First-principles data

[hybrid DFT (HSE06)] CuAu-I Ga0.5Al0.5As, Cr_Al defect, ordered phase of the alloy: nearest-neighbour Cr–As distance, charge state -2 = 2.50 Å, distance of the Cr atom from the lattice site, charge -2 = 0.01 Å
[optB88-vdW//rev-vdW-DF2] reaction Mo(PhMe)2* + O* → Mo(cyclo[C(CH2)CHCHCHCHCH])(PhMe)* + OH* on Mo(110) (remark: this method puts whole depositions too far uphill): reaction energy E_rxn, non-interacting separate adsorbates = -2.11 eV
[ωB97M-V//r2SCAN+rVV10] hydroxylated monoclinic HfO2(-111) surface with terminal and bridging OH densities of 2.3 and 2.3 nm⁻², respectively, reaction O-HfCl3* + OH → O-HfCl2(OH)* + Cl (ligand's substitution by a radical; following O-H* + HfCl4 → O-HfCl3* + HCl; the grafted Hf is bonded to two O and one OH of the surface), cell cross-section 1.31 nm² parallel to the surface (remark: not checked against measurements): energy change on going from the separated reactants to the separated products = -0.89 eV
[hybrid DFT (HSE06)] wurtzite AlN with Y on 25% of the cation sites, stress-free, one quasi-random Al36Y12N48 cell (remark: not checked against measurements): lattice parameter a = 3.285 Å, lattice parameter c = 5.112 Å
[DFT-PBEsol] ZrO2 (polar orthorhombic Pca2₁) doped with Sc on 6.25% of the cation sublattice and charge-balanced by vacancies on 1.56% of O sites, (001) film, 0% epitaxial strain, one Zr30Sc2O63 SQS supercell (remark: not checked against measurements): average clamped static dielectric constant = 26.1, out-of-plane static relative permittivity of the film, strain-clamped = 28.1, direction-averaged optical permittivity = 5.45, long-axis (a) static dielectric constant, strain-clamped = 22.3, static dielectric tensor component ε22 at constant strain = 28.0, εc at fixed strain (static, polar axis) = 28.1
[r2SCAN+rVV10] bare a-Al2O3, reaction Al* + MoF6(g) → [1 Mo in Al's place, with 3 F adsorbed]* + AlF3(g) at a top Al atom (originally bonded to 3 O), simulation cell with a 1.11 nm² cross-section parallel to the surface (remark: not checked against measurements; one patch of a glass that a learned potential made): reaction energy ΔE of the surface conversion = -3.58 eV
[r2SCAN+rVV10] Si0.5Ge0.5(100)(2×1) with one Cl per dimer atom, etch step (*Ge)(*GeCl)(*Si)SiCl + HCl(g) → (*GeCl)(*Si)SiCl2 + *GeH (HCl breaking the Si-Ge back bond), simulation cell with a 1.22 nm² cross-section parallel to the surface (remark: one random arrangement of the alloy): ΔE_ZPE for the barrier measured from the adsorbed state = -0.06 eV, zero-point energy correction to the transition-state energy, relative to the separated reactants = -0.03 eV, zero-point vibrational energy correction to the adsorption energy before reaction = 0.03 eV, ZPE(product) − ZPE(separated reactants) = 0.05 eV
[r2SCAN with semicore states] amorphous InGaZnO_x (In/Ga/Zn molar ratio 1/1/2), Ga atom (bonded to 4 O at 1.78 to 1.95 Å), defect-free, melt-quenched sample 6 (remark: such values missed their lab check; a learned potential made the glass): ⁷¹Ga C_Q = 26.3 MHz
[r2SCAN+rVV10//rev-vdW-DF2] Si-terminated (210) surface of TiSi (indexed with b < c < a) with a layer of adsorbed N atoms, 0.97 nm² of surface per periodic cell (remark: not checked against measurements; the surface itself rearranges; may be too high, as it was run without spin): mean formation energy per adsorbate at 10.3 per nm², against N2(g) = -1.13 eV
[scalar-relativistic LDA] neutral Mn atom interacting with a neutral Lu atom in vacuum, lowest-energy spin-unrestricted solution found (remark: unlike r2SCAN's): difference between the numbers of majority- and minority-spin electrons at 0.3 Å = 0.00, difference between the numbers of majority- and minority-spin electrons at 0.35 Å = 0.00, difference between the numbers of majority- and minority-spin electrons at 2 Å = 2
[DFT (LDA)] Hf0.5Zr0.5O2 (polar orthorhombic Pca2₁) doped with La on 6.25% of the cation sublattice and charge-balanced by vacancies on 1.56% of O sites, biaxially strained (+3%) (001) film, one Hf15Zr15La2O63 special quasi-random supercell, monodomain state, direction 1 the long axis and direction 3 the polar axis, with P measured from fluorite (remark: not checked against measurements): e33 = -2.44 C/m², e31 = -3.12 C/m², e32 = -2.16 C/m², e15 = -0.67 C/m², e24 = 0.37 C/m²
[DFT-PBEsol] Lu- and Ta-codoped o-Hf0.5Zr0.5O2 (Pca2₁), Lu at 12.5% and Ta at 12.5% of the cation sublattice, fully relaxed, one Hf12Zr12Lu4Ta4O64 special quasirandom structure (SQS), single-domain, x_1 along the long axis and x_3 along P, with P referenced to fluorite (remark: not checked against measurements): elastic tensor component C11 = 357 GPa, elastic tensor component C22 = 375 GPa, elastic tensor component C33 = 361 GPa, elastic tensor component C23 = 125 GPa, elastic tensor component C13 = 109 GPa, elastic tensor component C12 = 141 GPa
[r2SCAN+rVV10//rev-vdW-DF2] the reaction NO* → N* + O* on Al-terminated θ-CuAl2(001) (remark: not checked against measurements): reaction energy E_rxn, non-interacting separate adsorbates = -3.86 eV
[r2SCAN+rVV10] amorphous WO3, OH coverage 4.1 nm⁻² (native WOx model), reaction Ru(cymene)(chd) → Ru(cymene)* + chd (Ru(cymene)(chd) = (1,3-cyclohexadiene)(p-cymene)ruthenium), cell footprint 1.46 nm² (remark: this method missed its lab check on barriers; a lower path may exist; from a constrained structure, not a true saddle; one patch of a glass that a learned potential made): TS energy relative to separated reactants = 0.76 eV
[r2SCAN+rVV10] sp²-bonded amorphous BN, reaction B-N + H2 → B-H + H-N of one molecule with one B-N bond, for one representative 1.46 Å B–N bond, attacked B coordinated by 3 N, leaving N by 3 B, at 119° and 129° to the breaking bond (remark: the glass is a bond-switching model; the attacked bond doesn't fully break): zero-point energy (ZPE) contribution to the transition state energy, referenced to the isolated molecule and the empty glass = 0.12 eV, ΔE_ZPE for the reaction (starting from the free gas and the empty glass) = 0.30 eV
[HSE06+rVV10 on r2SCAN+rVV10 geometries] one W atom on a free-standing octahedral (1T) HfSe2 monolayer missing one Se atom from the upper face and a nearest Se atom from the lower face, adsorption site, 46-atom periodic sheet: absolute HOMO level on the vacuum scale, atom side = -5.31 eV, E_LUMO − E_vac (atom side) = -4.59 eV
[HSE06-D3(BJ)//r2SCAN+rVV10] LaF3 (0001) surface, reaction La(py)2* + 3 F* → La vacancy + LaF3(py)2(g) (py = pyridine) at a top La atom (originally bonded to 9 F), simulation cell with a 1.33 nm² cross-section parallel to the surface (remark: not checked against measurements; a state may be metastable): E_des(etch product) = 4.93 eV
[rev-vdW-DF2//r2SCAN+rVV10] H-passivated Si(100)-2×1 with each dimer atom bonded to one H, reaction BCl3 → BCl2* + Cl*, cell footprint 1.18 nm² (remark: r2SCAN+rVV10 missed its lab check on barriers): activation energy Ea referenced to the adsorbed state = 1.72 eV, TS energy relative to separated reactants = 1.46 eV
[LAK on r2SCAN geometries] amorphous In-Zn oxide (In:Zn = 1:3), Zn atom (bonded to 3 O and 1 H; to 4 O without the defect; 1.76 Å from the defect) at interstitial H (charge -1; as H on metal; nearest metals Zn at 1.6 Å, Zn at 1.8 Å, In at 2.2 Å, Zn at 2.6 Å and Zn at 3.4 Å) (remark: such values missed their lab check; a learned potential made the glass; usually not the lowest form at this charge; includes a lasting rearrangement of the glass): electric quadrupole interaction constant C_Q(⁶⁷Zn) = 25.2 MHz
[DFT (r2SCAN)] amorphous InGaZnO_x (In/Ga/Zn molar ratio 2/3/1), In atom (bonded to 6 O; 3.54 Å from the defect) at an O vacancy (charge +2; the missing O was bonded to 2 In, 1 Ga and 1 Zn; nearest metals Ga at 1.7 Å, Zn at 2.1 Å, In at 2.4 Å, In at 2.5 Å and In at 3.5 Å) (remark: not checked against measurements; a learned potential made the glass; includes a lasting rearrangement of the glass; without the cell's charged background, about 0.2 eV higher per unit of positive charge; with the core hole its sign may differ): ΔEB(In 1s, initial state) with respect to the pristine-film In average = -0.39 eV, initial-state indium 1s core-electron binding energy minus that of the same atom without the defect = 0.00 eV
[ωB97X-D3(BJ)] transition state of the gas-phase protolysis Mo(CH2CHCH2)Cp(CO)2 + HCOOH → Mo(CH2CHCH2)(HCOO)(CO)2 + CpH, on the singlet surface: imaginary frequency magnitude = 1228 cm^-1, Hirshfeld partial charge summed over the first reactant's atoms = -0.01 e
[HSE06 on r2SCAN geometries] amorphous Ga-Zn oxide (Ga:Zn = 5:1), Ga atom (bonded to 4 O; 3.77 Å from the defect) at interstitial H (charge +1; as a hydroxyl; nearest metals Zn at 2.4 Å, Ga at 2.6 Å, Ga at 2.6 Å, Zn at 2.8 Å and Zn at 2.8 Å) (remark: such values missed their lab check; a learned potential made the glass): ⁷¹Ga C_Q = 26.9 MHz
[rev-vdW-DF2] crystalline Si2Br6, molecular solid, C2/m, 1 f.u. per primitive cell (remark: this method missed its lab check on differences between like compounds): ZPE correction to the sublimation energy = -1.2 kJ mol⁻¹
[rev-vdW-DF2] SiClF3_ads → SiClF2_ads + F_ads on silicon-terminated TiSi2(111) with the C54 structure (remark: not checked against measurements): reaction energy E_rxn, non-interacting separate adsorbates = -0.21 eV
[ωB97M-V//ωB97X-D3(BJ)] gas-phase dissociative ionization e⁻ + GeMe2(SiH3) → GeMe(SiH3) + CH3⁺ + 2 e⁻ (remark: not checked against measurements): thermodynamic threshold (T = 0 K) = 11.93 eV
[DFT (r2SCAN)] indium gallium oxide (amorphous, 1 In per 2 Ga), In atom (with a share of the trapped electrons; neighbours O at 2.13, 2.24 and 2.28 Å; nearest metal In at 2.94 Å; 1.91 Å from the defect) at an O vacancy (charge 0; the missing O was bonded to 4 In; nearest metals In at 1.9 Å, In at 2.1 Å, In at 2.2 Å, Ga at 3.3 Å and In at 3.6 Å) (remark: such values missed their lab check, which had only other elements; a learned potential made the glass): ¹¹⁵In nuclear quadrupole coupling constant (C_Q) = -258 MHz, electric-field-gradient (EFG) asymmetry η = 0.66
[r2SCAN-D4//ωB97X-D3(BJ)] gaseous Si(OH)(OtBu)3, name: tris(tert-butoxy)(hydroxy)silane (remark: not checked against measurements): vertical ionization energy = 8.71 eV, adiabatic IE = 8.57 eV
[r2SCAN+rVV10] short-circuited capacitor of tetragonal P4mm BaTiO3(001) with TiC(001) electrodes, 16 cation planes thick, ending in TiO2 below and BaO above, rock-salt TiC strained to fit the film, abrupt single-domain model, polarized away from the top interface, planes counted from the interface that the polarization points away from (remark: not checked against measurements; the electrode is strained by up to 8.2%): mean Bader charge per cation in cation plane 7 = 1.56 e, mean Bader charge per cation in cation plane 8 = 2.28 e, mean Bader charge per cation in cation plane 9 = 1.56 e, mean Bader charge per cation in cation plane 10 = 2.28 e, mean Bader charge per cation in cation plane 11 = 1.56 e, mean Bader charge per cation in cation plane 12 = 2.28 e
[ωB97X-D3(BJ)] gas-phase protolysis transition state [WCl5···(CH3)2NNH2]‡ leading to W(CH3N(CH3)NH)Cl4 + HCl, doublet-state reaction: d(H–Cl) of the forming bond = 1.47 Å, Mayer's bond order for the nascent hydrogen-chlorine bond = 0.63
[r2SCAN+rVV10//rev-vdW-DF2] elementary step SiH2N(CH3)2* → SiHN(CH3)2* + H* at the Ni/Si-terminated (111) surface of NiSi (remark: the same calculation in rev-vdW-DF2 missed its lab check; the surface itself rearranges): reaction barrier measured from the adsorbed reactant = 0.54 eV
[a mean-field microkinetic model on optB88-vdW//rev-vdW-DF2 (worse than guessing on published processes)] Ru thermal ALD on Ru(0001) with Ru(cymene)(chd) as precursor and O3 as co-reactant, doses: 10 Pa for 2 s then 100 Pa for 10 s, with 5 s purges, chd: 1,3-cyclohexadiene, cymene: p-cymene (remark: this model missed its lab check; the model has no sink for the precursor's carbon, so any that stays limits growth; self-limited growth, with solid RuO2 favoured): net number of Ru atoms deposited per unit area per cycle at 300 °C = 1.9 atoms/nm²
[r2SCAN-D4//ωB97X-D3(BJ)] the gas-phase dissociative electron attachment e⁻ + AlMe2(Me-amd) → AlMe2 + Me-amd⁻, Me-amd: N,N'-dimethylacetamidinato (remark: not checked against measurements): thermodynamic threshold (T = 0 K) = 3.31 eV